Simulation summary

We ran r2SCAN+rVV10 on orthorhombic Tl2HfSnS5 in Cmc21 and found that its number of 5p electrons per tin atom in filled states is 2.0, its number of 3p electrons per sulfur atom in filled states is 4.6 and its VBM-referenced center of mass of the occupied S 3p partial DOS is -2.85 eV.

When tetragonal LaZn6Ga2 in P4/mmm is calculated with r2SCAN meta-GGA, the number of 4s electrons per gallium atom in filled states is 1.3, the E_F-referenced center of mass of the occupied Ga 4s partial DOS is -6.96 eV, the number of 4p electrons per gallium atom in filled states is 2.9 and the E_F-referenced center of mass of the occupied Ga 4p partial DOS is -3.17 eV.

We ran r2SCAN+U on triclinic La3Mo2O10 in P1 and found that its number of 2p electrons per oxygen atom in filled states is 4.8 and its VBM-referenced center of mass of the occupied O 2p partial DOS is -3.96 eV.

We ran r2SCAN+rVV10 on triclinic C10H15ClCuN2O2S in P-1 and found that its number of 3p electrons per chlorine atom in filled states is 5.7 and its VBM-referenced center of mass of the occupied Cl 3p partial DOS is -2.16 eV.

When Nb6CrGa2 in P-62m is calculated with r2SCAN meta-GGA, the number of 4d electrons per niobium atom in filled states is 4.2, the E_F-referenced center of mass of the occupied Nb 4d partial DOS is -1.86 eV, the number of 3d electrons per chromium atom in filled states is 5.1, the E_F-referenced center of mass of the occupied Cr 3d partial DOS is -1.78 eV, the number of 4s electrons per gallium atom in filled states is 1.0 and the E_F-referenced center of mass of the occupied Ga 4s partial DOS is -6.90 eV.

When orthorhombic La3Pt4Zn4 in Immm is calculated with r2SCAN meta-GGA, the number of 5d electrons per lanthanum atom in filled states is 2.3, the E_F-referenced center of mass of the occupied La 5d partial DOS is -2.97 eV, the number of 4f electrons per lanthanum atom in filled states is 0.2, the E_F-referenced center of mass of the occupied La 4f partial DOS is -2.25 eV, the number of 5d electrons per platinum atom in filled states is 9.1 and the E_F-referenced center of mass of the occupied Pt 5d partial DOS is -3.34 eV.

When cubic Nb3AuGa in P213 is calculated with r2SCAN meta-GGA, the number of 4d electrons per niobium atom in filled states is 4.3, the E_F-referenced center of mass of the occupied Nb 4d partial DOS is -1.93 eV, the number of 5d electrons per gold atom in filled states is 9.4, the E_F-referenced center of mass of the occupied Au 5d partial DOS is -5.93 eV, the number of 4s electrons per gallium atom in filled states is 1.1 and the E_F-referenced center of mass of the occupied Ga 4s partial DOS is -7.56 eV.

When cubic YTaFe4 in F-43m is calculated with r2SCAN meta-GGA, the number of 4d electrons per yttrium atom in filled states is 2.5, the E_F-referenced center of mass of the occupied Y 4d partial DOS is -2.49 eV, the number of 5d electrons per tantalum atom in filled states is 3.9, the E_F-referenced center of mass of the occupied Ta 5d partial DOS is -2.33 eV, the number of 3d electrons per iron atom in filled states is 6.7 and the E_F-referenced center of mass of the occupied Fe 3d partial DOS is -2.53 eV.